Simulation summary

Crystal; Case; Theory; Remark; Isotropic ²⁹Si hyperfine coupling a [MHz]; Axial ²⁹Si hyperfine coupling b (A∥ = a + 2b) [MHz]
silicon; Zn-C pair (Zn_Si–C_Si), charge 0, spin 1, about C3v symmetry, nucleus: Si with 4 Si at 2.36 Å, 5.95 Å from the atom with the most spin, mean of 6 alike; HSE06; the isotropic part lacks core polarization; -2.27; -1.12